Simulation summary

Compound, Functional, Remark, "Formation energy relative to CH4(g), H2O(g) and H2(g) [eV]"
CHCH2OH_ads on ruthenium (0001), RPBE//rev-vdW-DF2, the same calculation in rev-vdW-DF2 missed its lab check, 2.79